{"compound": "TiAl3-type TaNi3", "method": "r2SCAN", "shear modulus [GPa]": 105, "Young's modulus [GPa]": 274}
{"compound": "Cs2BeF4", "space_group": "Pnma", "method": "r²SCAN+rVV10", "shear modulus [GPa]": 15, "Young's modulus [GPa]": 39}